According to r2SCAN, BeCu2GeO4 in I-4 has a mass per unit volume of 5.549 g/cm^3, a ⟨d_NN⟩ of 1.774 Å, a unit cell dimension a of 4.529 Å, a c-axis lattice parameter of 7.958 Å and a ⟨d⟩ from the Cu site to its 4 NNs of 2.105 Å.